DFT results

| Formula | Case | Functional | Remark | Result |
|---|---|---|---|---|
| Kr–Tl pair (neutral atoms, isolated) | lowest electronic state found, classical scattering by the repulsive part of the potential, Kr striking Tl at rest, by laboratory energy | scalar-relativistic r2SCAN | not checked against measurements | nuclear stopping power per unit atomic number density at 141 eV 319 eV Å²; nuclear stopping power per unit atomic number density at 423 eV 604 eV Å²; nuclear stopping power per unit atomic number density at 1410 eV 1140 eV Å²; nuclear stopping power per unit atomic number density at 4230 eV 1870 eV Å² |
| Ca–Fe pair (neutral atoms, isolated) | lowest electronic state found, classical scattering by the repulsive part of the potential, Ca striking Fe at rest, by laboratory energy | scalar-relativistic r2SCAN | not checked against measurements | nuclear stopping power per unit atomic number density at 172 eV 245 eV Å²; nuclear stopping power per unit atomic number density at 515 eV 449 eV Å²; nuclear stopping power per unit atomic number density at 1718 eV 816 eV Å²; nuclear stopping power per unit atomic number density at 5153 eV 1190 eV Å² |
| Tc–Cd pair (neutral atoms, isolated) | lowest electronic state found, classical scattering by the repulsive part of the potential, Tc striking Cd at rest, by laboratory energy | scalar-relativistic r2SCAN | not checked against measurements | nuclear stopping power per unit atomic number density at 187 eV 476 eV Å²; nuclear stopping power per unit atomic number density at 561 eV 896 eV Å²; nuclear stopping power per unit atomic number density at 1871 eV 1710 eV Å²; nuclear stopping power per unit atomic number density at 5613 eV 2810 eV Å² |
| F–Ir pair (neutral atoms, isolated) | lowest electronic state found, classical scattering by the repulsive part of the potential, Ir striking F at rest, by laboratory energy | scalar-relativistic r2SCAN | not checked against measurements | nuclear stopping power per unit atomic number density at 1112 eV 548 eV Å²; nuclear stopping power per unit atomic number density at 3335 eV 1020 eV Å²; nuclear stopping power per unit atomic number density at 11118 eV 1820 eV Å²; nuclear stopping power per unit atomic number density at 33353 eV 2710 eV Å² |
| Fe–Te pair (neutral atoms, isolated) | lowest electronic state found, classical scattering by the repulsive part of the potential, Te striking Fe at rest, by laboratory energy | scalar-relativistic r2SCAN | not checked against measurements | nuclear stopping power per unit atomic number density at 328 eV 619 eV Å²; nuclear stopping power per unit atomic number density at 985 eV 1170 eV Å²; nuclear stopping power per unit atomic number density at 3285 eV 2080 eV Å²; nuclear stopping power per unit atomic number density at 9855 eV 3300 eV Å² |
| Li–Ru pair (neutral atoms, isolated) | lowest electronic state found, classical scattering by the repulsive part of the potential, Ru striking Li at rest, by laboratory energy | scalar-relativistic r2SCAN | not checked against measurements | nuclear stopping power per unit atomic number density at 1556 eV 354 eV Å²; nuclear stopping power per unit atomic number density at 4669 eV 565 eV Å²; nuclear stopping power per unit atomic number density at 15563 eV 831 eV Å²; nuclear stopping power per unit atomic number density at 46690 eV 969 eV Å² |
| an isolated pair of neutral Mn and Pb atoms | lowest electronic state found, classical scattering by the repulsive part of the potential, Pb striking Mn at rest, by laboratory energy | scalar-relativistic r2SCAN | not checked against measurements | nuclear stopping power per unit atomic number density at 477 eV 774 eV Å²; nuclear stopping power per unit atomic number density at 1431 eV 1440 eV Å²; nuclear stopping power per unit atomic number density at 4772 eV 2620 eV Å²; nuclear stopping power per unit atomic number density at 14315 eV 4300 eV Å² |
| Hg–Pb pair (neutral atoms, isolated) | lowest electronic state found, classical scattering by the repulsive part of the potential, Hg striking Pb at rest, by laboratory energy | scalar-relativistic r2SCAN | not checked against measurements | nuclear stopping power per unit atomic number density at 197 eV 621 eV Å²; nuclear stopping power per unit atomic number density at 590 eV 1250 eV Å²; nuclear stopping power per unit atomic number density at 1968 eV 2440 eV Å²; nuclear stopping power per unit atomic number density at 5904 eV 4220 eV Å² |
| an isolated pair of neutral Tc and Os atoms | lowest electronic state found, classical scattering by the repulsive part of the potential, Os striking Tc at rest, by laboratory energy | scalar-relativistic r2SCAN | not checked against measurements | nuclear stopping power per unit atomic number density at 294 eV 625 eV Å²; nuclear stopping power per unit atomic number density at 883 eV 1290 eV Å²; nuclear stopping power per unit atomic number density at 2943 eV 2590 eV Å²; nuclear stopping power per unit atomic number density at 8829 eV 4380 eV Å² |
| H–Sr pair (neutral atoms, isolated) | lowest electronic state found, classical scattering by the repulsive part of the potential, H striking Sr at rest, by laboratory energy | scalar-relativistic r2SCAN | not checked against measurements | nuclear stopping power per unit atomic number density at 101 eV 2.54 eV Å²; nuclear stopping power per unit atomic number density at 303 eV 3.27 eV Å²; nuclear stopping power per unit atomic number density at 1012 eV 3.55 eV Å²; nuclear stopping power per unit atomic number density at 3035 eV 3.37 eV Å² |
| an isolated pair of neutral O and Co atoms | lowest electronic state found, classical scattering by the repulsive part of the potential, O striking Co at rest, by laboratory energy | scalar-relativistic r2SCAN | not checked against measurements | nuclear stopping power per unit atomic number density at 127 eV 84.1 eV Å²; nuclear stopping power per unit atomic number density at 381 eV 148 eV Å²; nuclear stopping power per unit atomic number density at 1271 eV 251 eV Å²; nuclear stopping power per unit atomic number density at 3814 eV 330 eV Å² |
| B–Lu pair (neutral atoms, isolated) | lowest electronic state found, classical scattering by the repulsive part of the potential, Lu striking B at rest, by laboratory energy | scalar-relativistic r2SCAN | not checked against measurements | nuclear stopping power per unit atomic number density at 1719 eV 463 eV Å²; nuclear stopping power per unit atomic number density at 5156 eV 812 eV Å²; nuclear stopping power per unit atomic number density at 17186 eV 1300 eV Å²; nuclear stopping power per unit atomic number density at 51557 eV 1780 eV Å² |
| an isolated pair of neutral He and Rh atoms | lowest electronic state found, classical scattering by the repulsive part of the potential, He striking Rh at rest, by laboratory energy | scalar-relativistic r2SCAN | not checked against measurements | nuclear stopping power per unit atomic number density at 104 eV 11.3 eV Å²; nuclear stopping power per unit atomic number density at 312 eV 17.7 eV Å²; nuclear stopping power per unit atomic number density at 1039 eV 24.9 eV Å²; nuclear stopping power per unit atomic number density at 3117 eV 26.7 eV Å² |
| Ni–Au pair (neutral atoms, isolated) | lowest electronic state found, classical scattering by the repulsive part of the potential, Ni striking Au at rest, by laboratory energy | scalar-relativistic r2SCAN | not checked against measurements | nuclear stopping power per unit atomic number density at 130 eV 203 eV Å²; nuclear stopping power per unit atomic number density at 389 eV 392 eV Å²; nuclear stopping power per unit atomic number density at 1298 eV 747 eV Å²; nuclear stopping power per unit atomic number density at 3894 eV 1260 eV Å² |
| Nb–Cd pair (neutral atoms, isolated) | lowest electronic state found, classical scattering by the repulsive part of the potential, Nb striking Cd at rest, by laboratory energy | scalar-relativistic r2SCAN | not checked against measurements | nuclear stopping power per unit atomic number density at 183 eV 459 eV Å²; nuclear stopping power per unit atomic number density at 548 eV 866 eV Å²; nuclear stopping power per unit atomic number density at 1826 eV 1650 eV Å²; nuclear stopping power per unit atomic number density at 5479 eV 2670 eV Å² |
| Al–Si pair (neutral atoms, isolated) | lowest electronic state found, classical scattering by the repulsive part of the potential, Al striking Si at rest, by laboratory energy | scalar-relativistic r2SCAN | not checked against measurements | nuclear stopping power per unit atomic number density at 196 eV 260 eV Å²; nuclear stopping power per unit atomic number density at 588 eV 416 eV Å²; nuclear stopping power per unit atomic number density at 1961 eV 631 eV Å²; nuclear stopping power per unit atomic number density at 5882 eV 743 eV Å² |
| Cd–Sn pair (neutral atoms, isolated) | lowest electronic state found, classical scattering by the repulsive part of the potential, Cd striking Sn at rest, by laboratory energy | scalar-relativistic r2SCAN | not checked against measurements | nuclear stopping power per unit atomic number density at 195 eV 529 eV Å²; nuclear stopping power per unit atomic number density at 584 eV 1040 eV Å²; nuclear stopping power per unit atomic number density at 1947 eV 1940 eV Å²; nuclear stopping power per unit atomic number density at 5841 eV 3170 eV Å² |
| Mn–Fe pair (neutral atoms, isolated) | lowest electronic state found, classical scattering by the repulsive part of the potential, Fe striking Mn at rest, by laboratory energy | scalar-relativistic r2SCAN | not checked against measurements | nuclear stopping power per unit atomic number density at 202 eV 287 eV Å²; nuclear stopping power per unit atomic number density at 605 eV 549 eV Å²; nuclear stopping power per unit atomic number density at 2017 eV 1010 eV Å²; nuclear stopping power per unit atomic number density at 6050 eV 1600 eV Å² |
| Pd–Ir pair (neutral atoms, isolated) | lowest electronic state found, classical scattering by the repulsive part of the potential, Ir striking Pd at rest, by laboratory energy | scalar-relativistic r2SCAN | not checked against measurements | nuclear stopping power per unit atomic number density at 281 eV 652 eV Å²; nuclear stopping power per unit atomic number density at 842 eV 1310 eV Å²; nuclear stopping power per unit atomic number density at 2806 eV 2610 eV Å²; nuclear stopping power per unit atomic number density at 8419 eV 4450 eV Å² |
| Ne–Ti pair (neutral atoms, isolated) | lowest electronic state found, classical scattering by the repulsive part of the potential, Ti striking Ne at rest, by laboratory energy | scalar-relativistic r2SCAN | not checked against measurements | nuclear stopping power per unit atomic number density at 337 eV 360 eV Å²; nuclear stopping power per unit atomic number density at 1012 eV 577 eV Å²; nuclear stopping power per unit atomic number density at 3372 eV 922 eV Å²; nuclear stopping power per unit atomic number density at 10116 eV 1170 eV Å² |
| Cr–Mo pair (neutral atoms, isolated) | lowest electronic state found, classical scattering by the repulsive part of the potential, Cr striking Mo at rest, by laboratory energy | scalar-relativistic r2SCAN | not checked against measurements | nuclear stopping power per unit atomic number density at 154 eV 246 eV Å²; nuclear stopping power per unit atomic number density at 463 eV 488 eV Å²; nuclear stopping power per unit atomic number density at 1542 eV 942 eV Å²; nuclear stopping power per unit atomic number density at 4626 eV 1460 eV Å² |
| V–Cu pair (neutral atoms, isolated) | lowest electronic state found, classical scattering by the repulsive part of the potential, Cu striking V at rest, by laboratory energy | scalar-relativistic r2SCAN | not checked against measurements | nuclear stopping power per unit atomic number density at 225 eV 353 eV Å²; nuclear stopping power per unit atomic number density at 674 eV 647 eV Å²; nuclear stopping power per unit atomic number density at 2247 eV 1150 eV Å²; nuclear stopping power per unit atomic number density at 6742 eV 1810 eV Å² |
| Sc–Sr pair (neutral atoms, isolated) | lowest electronic state found, classical scattering by the repulsive part of the potential, Sr striking Sc at rest, by laboratory energy | scalar-relativistic r2SCAN | not checked against measurements | nuclear stopping power per unit atomic number density at 295 eV 566 eV Å²; nuclear stopping power per unit atomic number density at 885 eV 1010 eV Å²; nuclear stopping power per unit atomic number density at 2949 eV 1690 eV Å²; nuclear stopping power per unit atomic number density at 8847 eV 2440 eV Å² |
| Se–Pt pair (neutral atoms, isolated) | lowest electronic state found, classical scattering by the repulsive part of the potential, Pt striking Se at rest, by laboratory energy | scalar-relativistic r2SCAN | not checked against measurements | nuclear stopping power per unit atomic number density at 347 eV 675 eV Å²; nuclear stopping power per unit atomic number density at 1041 eV 1350 eV Å²; nuclear stopping power per unit atomic number density at 3470 eV 2570 eV Å²; nuclear stopping power per unit atomic number density at 10411 eV 4270 eV Å² |
| an isolated pair of neutral Al and Y atoms | lowest electronic state found, classical scattering by the repulsive part of the potential, Y striking Al at rest, by laboratory energy | scalar-relativistic r2SCAN | not checked against measurements | nuclear stopping power per unit atomic number density at 430 eV 597 eV Å²; nuclear stopping power per unit atomic number density at 1289 eV 996 eV Å²; nuclear stopping power per unit atomic number density at 4295 eV 1580 eV Å²; nuclear stopping power per unit atomic number density at 12885 eV 2210 eV Å² |
| Sn–I pair (neutral atoms, isolated) | lowest electronic state found, classical scattering by the repulsive part of the potential, I striking Sn at rest, by laboratory energy | scalar-relativistic r2SCAN | not checked against measurements | nuclear stopping power per unit atomic number density at 207 eV 602 eV Å²; nuclear stopping power per unit atomic number density at 621 eV 1160 eV Å²; nuclear stopping power per unit atomic number density at 2069 eV 2190 eV Å²; nuclear stopping power per unit atomic number density at 6207 eV 3510 eV Å² |
| an isolated pair of neutral He and S atoms | lowest electronic state found, classical scattering by the repulsive part of the potential, He striking S at rest, by laboratory energy | scalar-relativistic r2SCAN | not checked against measurements | nuclear stopping power per unit atomic number density at 112 eV 23.9 eV Å²; nuclear stopping power per unit atomic number density at 337 eV 34.5 eV Å²; nuclear stopping power per unit atomic number density at 1125 eV 36.8 eV Å²; nuclear stopping power per unit atomic number density at 3375 eV 31.8 eV Å² |
| Mn–Y pair (neutral atoms, isolated) | lowest electronic state found, classical scattering by the repulsive part of the potential, Y striking Mn at rest, by laboratory energy | scalar-relativistic r2SCAN | not checked against measurements | nuclear stopping power per unit atomic number density at 262 eV 449 eV Å²; nuclear stopping power per unit atomic number density at 785 eV 872 eV Å²; nuclear stopping power per unit atomic number density at 2618 eV 1640 eV Å²; nuclear stopping power per unit atomic number density at 7855 eV 2500 eV Å² |
| Mo–Ta pair (neutral atoms, isolated) | lowest electronic state found, classical scattering by the repulsive part of the potential, Ta striking Mo at rest, by laboratory energy | scalar-relativistic r2SCAN | not checked against measurements | nuclear stopping power per unit atomic number density at 289 eV 603 eV Å²; nuclear stopping power per unit atomic number density at 866 eV 1240 eV Å²; nuclear stopping power per unit atomic number density at 2886 eV 2460 eV Å²; nuclear stopping power per unit atomic number density at 8658 eV 4150 eV Å² |
| an isolated pair of neutral Li and O atoms | lowest electronic state found, classical scattering by the repulsive part of the potential, Li striking O at rest, by laboratory energy | scalar-relativistic r2SCAN | not checked against measurements | nuclear stopping power per unit atomic number density at 143 eV 48.6 eV Å²; nuclear stopping power per unit atomic number density at 430 eV 63.8 eV Å²; nuclear stopping power per unit atomic number density at 1434 eV 74.2 eV Å²; nuclear stopping power per unit atomic number density at 4301 eV 64.3 eV Å² |
| S–Te pair (neutral atoms, isolated) | lowest electronic state found, classical scattering by the repulsive part of the potential, Te striking S at rest, by laboratory energy | scalar-relativistic r2SCAN | not checked against measurements | nuclear stopping power per unit atomic number density at 498 eV 711 eV Å²; nuclear stopping power per unit atomic number density at 1494 eV 1260 eV Å²; nuclear stopping power per unit atomic number density at 4980 eV 2150 eV Å² |
| an isolated pair of neutral Y and Pt atoms | lowest electronic state found, classical scattering by the repulsive part of the potential, Y striking Pt at rest, by laboratory energy | scalar-relativistic r2SCAN | not checked against measurements | nuclear stopping power per unit atomic number density at 146 eV 309 eV Å²; nuclear stopping power per unit atomic number density at 437 eV 623 eV Å²; nuclear stopping power per unit atomic number density at 1456 eV 1220 eV Å²; nuclear stopping power per unit atomic number density at 4367 eV 2030 eV Å² |